When TaRhCu4 [F-43m] is calculated with BLYP, the V/N is 13.5 Å^3/atom.